With ωB97M-V/C-PCM//B3LYP-D4, we obtain for Si–Si bond rupture on H₂O attack in aqueous medium (silicon represented by the cluster Si(SiH3)2(OH)–SiH3) (associative mechanism in pure water, 6 extra explicit H2O, alternative to the lowest-energy path found) (remark: this method missed its lab check) a Gibbs energy barrier at 25 °C (largest rise from the reactants or any minimum reached first) of 111.6 kJ/mol.
Calculations on an O atom (bonded to H and C) of intact adsorbed acetic acid on bare (100)-oriented silicon surface with asymmetric dimers in a primitive (2×2) pattern (adsorbate coverage of 0.85 per nm²) with PBEsol ΔSCF on r2SCAN+rVV10 geometries (remark: not checked against measurements) yield a core-level O 1s binding-energy shift (relative to O bonded to H and C in gaseous AcOH) of -2.94 eV.
Calculations on the gas-phase dissociative electron attachment e⁻ + Zr(CF3)Cl3 → ZrCl3⁻ + CF3 with B2GP-PLYP-D3(BJ)//ωB97X-D3(BJ) (remark: not checked against measurements; a ground state's spin is unsure; spin-contaminated) yield a thermochemical threshold energy at 0 K of 1.48 eV.
Calculations on an O atom (neighbours Ga at 1.90 Å (which has 5 O), Ga at 1.91 Å (5 O), Ga at 1.92 Å (4 O), Ga at 2.35 Å (6 O); 2.89 Å from the defect) at an O vacancy (charge +1; the missing O was bonded to 3 Ga; nearest metals Ga at 1.7 Å, Ga at 1.9 Å, Ga at 2.0 Å, Ga at 3.1 Å and Ga at 3.4 Å) in amorphous Ga2O3 with HSE06 on r2SCAN geometries (remark: not checked against measurements; a learned potential made the glass; this form is never the stable one in HSE06) yield an isotropic ¹⁷O hyperfine coupling of -42.5 MHz, a principal ¹⁷O hyperfine value (smallest in size) of -32.7 MHz, a principal ¹⁷O hyperfine value (middle in size) of -32.8 MHz and a principal ¹⁷O hyperfine value (largest in size) of -62.0 MHz.
With optB88-vdW//r2SCAN+rVV10, we obtain for the reaction O-H* + Ru(PhEt)(Et-chd) → O-Ru(PhEt)(Et-chd·H)* (Ru(PhEt)(Et-chd) = (1-ethyl-1,4-cyclohexadiene)(ethylbenzene)ruthenium) at a full inhibitor layer of acetic acid (bound by AcOH + OH* → C2H3O2* + H2O; 3.4 per nm²), less one molecule per cell, on amorphous SiO2 with 4.1 OH per 100 Å² of surface (1.45 nm² periodic slab model) (remark: not checked against measurements; a spectator ligand has slipped on or left its metal; an unconfirmed saddle; one patch of a glass that a learned potential made; the slab has a lower form) a transition-state energy (relative to the separated reactants) of 0.40 eV and a shift of the transition-state energy by the inhibitor (inhibited less uninhibited surface, each at its best site) of 1.57 eV.
Calculations on a Si vacancy near the interface of SiO2 on Si(001) under 1.5% biaxial tension (2.1 Å from interface 1 into the Si, bonded to 4 Si atoms) with TASK (remark: one site in one model; the defect moves or rebonds away from this site; includes a wider rearrangement of the stack; a lower state of another sort isn't counted; the same calculation in HSE06 missed its lab check) yield an effective correlation energy U (charge 0) of 0.70 eV and an effective correlation energy U (charge -1) of 0.47 eV.
Calculations on a Ga atom (neighbours O at 1.81, 1.84, 1.93 and 2.14 Å; H at 1.72 Å; nearest metal Ga at 2.78 Å; 1.72 Å from the defect) at an O vacancy holding one H (charge +1; as H on metal; the missing O was bonded to 4 Ga; nearest metals Ga at 1.8 Å, Ga at 2.0 Å, Ga at 2.2 Å, Ga at 2.2 Å and Ga at 3.3 Å) in a-InGaO (In:Ga = 1:2) with r2SCAN (remark: not checked against measurements; a learned potential made the glass; without the cell's charged background, about 0.2 eV higher per unit of positive charge; with the core hole its sign may differ) yield an initial-state Ga 1s binding-energy shift (relative to its element's mean in the defect-free film) of 0.11 eV and an initial-state Ga 1s binding-energy shift (relative to the same atom without the defect) of 0.16 eV.
Calculations on CH3C(CH2)(CH3)N on Si-terminated TaSi2(10-12) with RPBE//rev-vdW-DF2 (remark: the same calculation in rev-vdW-DF2 missed its lab check) yield a formation energy (against CH4(g), NH3(g) and H2(g)) of 3.51 eV.
With HISS, we obtain for O-site Cl in amorphous Ga-Zn mixed oxide ([Ga]:[Zn] = 2:1) (at an O site with original bond lengths of 1.82 and 1.84 Å (Ga–O) and 1.95 Å (Zn–O)) (remark: a learned potential made the glass; not checked against measurements; one site in one model; includes a lasting rearrangement of the glass) a reaction energy of filling the O vacancy (negative if favourable) (from ½Cl2, charge 0 when empty and +1 when filled, Fermi level at the conduction band minimum) of -0.78 eV and a reaction energy of filling the O vacancy (negative if favourable) (from ½Cl2, charge +2 when empty and +1 when filled, Fermi level at the conduction band minimum) of -2.44 eV.
With harmonic transition-state theory on optB88-vdW//rev-vdW-DF2, we obtain for the reaction TaCp(CO)3* → Ta(CO)3* + (Cp)* on Al-terminated Al3Ta(110) (remark: the same calculation in rev-vdW-DF2 missed its lab check on barriers; the path may rise further; only an estimate, as no saddle converged) a log10 of the forward rate constant in s⁻¹ (200 °C) of -3.4, a log10 of the forward rate constant in s⁻¹ (300 °C) of -0.5, a log10 of the forward rate constant in s⁻¹ (400 °C) of 1.6 and a log10 of the backward rate constant in s⁻¹ (300 °C, per site at unit coverages) of -0.9.
Calculations on selenium replacing oxygen (Se_O) in monoclinic HfO2 (on O bonded to 3 Hf at 2.08 Å on average, magnetization 1 μB per cell at charge +1 and 0 μB per cell at charge 0) with DD-r2SCAN (remark: it has rearranged away from the named sites; one charge is never the lowest (negative U); the host also self-traps holes; from an extrapolated curve; such barriers missed their lab check, and real ones can be far lower) yield a classical capture barrier from the configuration-coordinate curves (hole capture at charge 0) of 0.70 eV.
With rev-vdW-DF2, we obtain for an ordered monolayer of the phosphonic acid C12H11O3P (R-PO(OH)2 → RPO3H* + ½ H2, R = biphenyl-4-yl) on W(110) (clean surface) (Γ = 4.72 molecules nm⁻², 2/cell) (remark: not checked against measurements) a reaction energy per molecule (from the uncoated surface and the gas, negative if favourable) of -3.60 eV, a reaction energy per area (from the uncoated surface and the gas, negative if favourable) of -17.0 eV/nm² and a work function of the uncoated surface of 5.07 eV.
With rev-vdW-DF2, we obtain for the reaction Rh(EtCp)(chd)(g) → Rh(s) + chd(g) + 7/6 C6H6(g) + H2(g) (chd: 1,3-cyclohexadiene) (remark: this method missed its lab check, putting depositions too far uphill) an electronic reaction energy of 0.26 eV, a reaction free energy with each gas at 1 bar (200 °C) of -1.44 eV, a reaction free energy with each gas at 1 bar (300 °C) of -1.73 eV and a reaction free energy with each gas at 1 bar (400 °C) of -2.03 eV.
With HSE06, we obtain for the F_O defect in a-In-Ga-Zn-O with a cation ratio of In:Ga:Zn = 1:1:2 (on a threefold O site with Zn (1.92, 1.95 Å) and In (2.11 Å) neighbors in the defect-free host, Fermi energy at the conduction band edge, with respect to ½F2 and ½O2) (remark: a learned potential made the glass; not checked against measurements; one site in one model; includes a lasting rearrangement of the glass) a formation energy (charge -1) of -0.37 eV.
With ωB97M-V//ωB97X-D3(BJ), we obtain for the ZnH⁺ + I dissociation pathway of isolated ZnHI⁺ (remark: not checked against measurements) a dissociation energy at 0 K of 1.67 eV.
Calculations on an O atom (neighbours Ga at 1.89 Å (which has 4 O), Zn at 1.89 Å (3 O), Zn at 2.01 Å (4 O), Zn at 2.06 Å (4 O)) in a-GaZnO (Ga:Zn = 1:5) (sample 2, generated by quenching, no defect introduced) with LAK ΔSCF on r2SCAN geometries (remark: not checked against measurements; a learned potential made the glass) yield a core-level O 1s binding-energy shift (relative to its element's mean in the defect-free film) of 0.68 eV.
With r2SCAN+rVV10 with HSE06 band edges, we obtain for Mo on W's site in 2H-WS2 (P63/mmc) an only stable charge of 0.00 e.
Calculations on the 8-formula-unit anatase TiO2 cell containing 4 La_Ti and 2 oxygen vacancies (V_O) (minimum-energy configuration among those examined, no residual stress, sp. gr. P21/c, anatase parent-cell axes (a ≤ b)) with r2SCAN+rVV10 (remark: this method missed its lab check; the anatase cell is probably only metastable; the anatase cell is partly reconstructed) yield a soft-mode frequency along a of 190 cm-1, a soft-mode frequency along b of 53 cm-1, a soft-mode frequency along c of 149 cm-1, a soft-mode share of the ionic permittivity along a of 0.21, a soft-mode share of the ionic permittivity along b of 0.17 and a soft-mode share of the ionic permittivity along c of 0.10.
With ωB97X-D3(BJ), we obtain for gaseous SnCl3(NMe2)⁺ (doublet, cation of: trichloro(dimethylamido)tin) a Hirshfeld charge on the Sn atom of 0.66 e, a Hirshfeld charge on each Cl atom of -0.07 e, a Hirshfeld charge on the dimethylamido ligand of 0.52 e, a Hirshfeld spin population on the Sn atom of 0.03, a Hirshfeld spin population on each Cl atom of 0.01 and a Hirshfeld spin population on the dimethylamido ligand of 0.97.
With RPBE on rescaled PBEsol geometries, we obtain for the Mo impurity on the (0001) surface of hexagonal Ru (P6_3/mmc) (close-packed type A step with a fourfold microfacet, unreconstructed (01-19) vicinal slab, step types alternating between A and B, terraces of mean width 10.5 Å, 8.1 Å of step length per Mo atom) (remark: not checked against measurements) a binding energy to the step (from its best terrace site to its best step site, positive if it gathers at steps) of 0.17 eV, a change in the step energy per length (on moving the Mo from the terrace to the step) of -20 meV/Å, a log10 of the ratio of its best step site's occupancy to its best terrace site's (dilute Boltzmann estimate at 25 °C) of 2.8, a log10 of the ratio of its best step site's occupancy to its best terrace site's (dilute Boltzmann estimate at 200 °C) of 1.8 and a log10 of the ratio of its best step site's occupancy to its best terrace site's (dilute Boltzmann estimate at 400 °C) of 1.2.
Calculations on the C11b MoSi2(110) / 11.3 Cl atoms per nm² / C11b MoSi2(110) junction (listed from the bottom up, close-packed rows parallel) with r2SCAN (remark: an idealized interface) yield a mean Bader charge of the interlayer's Cl atoms of -0.66 e, a shortest Cl-Si distance of 2.15 Å and a shortest Cl-Mo distance of 2.40 Å.
With harmonic transition-state theory on rev-vdW-DF2, we obtain for the reaction Cu(hfac)* + H* → Cu* + Hhfac* on Cu(111) (Hhfac: hexafluoroacetylacetone (enol), hfac: hexafluoroacetylacetonate) (remark: this method missed its lab check on barriers; the saddle has no imaginary mode on a rigid slab; the saddle is only one stage's, and another may be higher; DFT didn't follow the whole path) a log10 of the forward rate constant in s⁻¹ (200 °C, per site at unit coverages) of -1.0, a log10 of the forward rate constant in s⁻¹ (300 °C, per site at unit coverages) of 1.3, a log10 of the forward rate constant in s⁻¹ (400 °C, per site at unit coverages) of 2.9 and a log10 of the backward rate constant in s⁻¹ (300 °C, per site at unit coverages) of 8.0.
With TASK on r2SCAN geometries, we obtain for InP (F-43m) with Mg on 6.25% of the In sites (1.2×10²¹ cm⁻³) (periodic array of neutral dopants, at the undoped r2SCAN+rVV10 lattice, no spin-orbit coupling) (remark: not checked against measurements) a number of free holes per dopant of 1.
Calculations on the reaction Ti(NH2)4⁺(g) → Ti(NH2)3(g) + NH2⁺(g) with ωB97M-V//ωB97X-D3(BJ) (remark: not checked against measurements) yield a dissociation energy at 0 K of 6.51 eV.
Calculations on the Σ3 (55-1)/(117)[1-10] asymmetric tilt grain boundary in fluorite CoSi2 with RPBE (remark: not checked against measurements; may include another fault beside the boundary; a lower structure may exist; may depend on the cell's size) yield a work of separation of 2.55 J/m².
Calculations on the ligand transfer F* + TiCl4 → Cl* + TiFCl3, which hands Cl to a top Al atom (originally bonded to 4 F and 2 O) on amorphous AlOF (in-plane supercell area: 1.39 nm2) with r2SCAN+rVV10 (remark: not checked against measurements; one site of one small amorphous model; the starting site has a lower form) yield an adsorption energy before reaction (negative if bound) of -1.53 eV, a reaction energy (from the separated reactants to the adsorbed products, before desorption) of -0.56 eV and a reaction energy (from the separated reactants to the separated products, in the surface's lowest form found) of 0.12 eV.
With transition-state theory on RPBE//r2SCAN+rVV10, we obtain for the etch step (*Si)2(*SiH)GeH + H2O(g) → (*Si)2GeH(OH) + *SiH2 (H2O breaking the Ge-Si dimer bond) on Si0.5Ge0.5(100)-(2×1) slab with every dimer atom bonded to a single H (initial bond lengths at one Ge site: Ge–H 1.54 Å, Ge–Si 2.40, 2.41, 2.44 Å, cell area 1.22 nm²) (remark: r2SCAN+rVV10 missed its lab check on barriers; one random arrangement of the alloy) a log10 of the rate of crossing the barrier in s⁻¹ (from the gas at 1 Torr, per free site, 25 °C) of -24.1, a log10 of the rate of crossing the barrier in s⁻¹ (from the gas at 1 Torr, per free site, 250 °C) of -12.5 and a log10 of the rate of crossing the barrier in s⁻¹ (from the gas at 1 Torr, per free site, 600 °C) of -6.2.
With r2SCAN+rVV10, we obtain for a wurtzite Al0.67Sc0.33N(0001) film sandwiched between two Pt(111) electrodes under short-circuit boundary conditions (8 cation planes thick, ordered alloy with zigzag chains of the rarer cation, fcc Pt strained to fit the film, single domain, with 1 N added for each outermost cation at its top interface, polarized away from the top interface, at the interface that the polarization points away from) (remark: not checked against measurements; an interface reacted) a distance from the film's outermost cations to the electrode's first plane of 4.27 Å, a buckling of the electrode's first plane of 0.37 Å, a Bader charge of the nearer half of the electrode of 1.63 e/nm², a mean Bader charge of the film's outermost N of -0.94 e and a greatest height of the film's N beyond its outermost cations of 2.49 Å.
Calculations on Sn-doped tetragonal HfO2 (P42/nmc) with 3.12% of the cation sites substituted (fully relaxed Hf31SnO64 supercell, one special quasi-random structure) with PBEsol (remark: the same calculation in r2SCAN+rVV10 missed its lab check) yield an energy relative to the polar Pca21 phase of 72.1 meV per formula unit.
With r2SCAN+rVV10, we obtain for one triplet O2 molecule in a-Al2SiO5 (at one cell's bottleneck, in a ring of 2 Al, 3 Si and 5 O atoms, centred 1.64 Å from the nearest atom of the undisturbed glass, closest contact O to Al 2.01 Å, at the transition state) (remark: a learned potential made the glass; the search can miss sites where the gas takes an electron or reacts) a Bader charge of the molecule of -0.29 e, a share of the free molecule's spin that stays on it of 0.88, a bond length in the molecule of 1.260 Å, a largest displacement of an atom of the glass of 0.68 Å and a strain energy of the glass of 1.06 eV.
Calculations on H in an interstitial site at the coherent twin boundary with (111) twin plane in cubic GaAs (F-43m) (rotational twin, charge state +1) with PBEsol on rescaled r2SCAN geometries (VASP) (remark: not checked against measurements; uncertain by about 0.005 eV from the potential step across the fault) yield a segregation energy (on the lowest site in the fault, negative if bound, from the side of the polar fault on which the guest's energy is lower) of -0.058 eV.
Calculations on a vacancy of Se in free-standing monolayer 1T-ZrSe2 with r2SCAN+rVV10 (remark: a shallow level, mostly set by the cell's size; depends on the cell's size; such values missed their lab check) yield a transition level above valence band (+2/+1) of 0.44 eV, a transition level below conduction band (+2/+1) of 0.40 eV, a transition level relative to the vacuum level (+2/+1) of -5.55 eV, a transition level above valence band (+1/0) of 0.69 eV, a transition level below conduction band (+1/0) of 0.15 eV and a transition level relative to the vacuum level (+1/0) of -5.30 eV.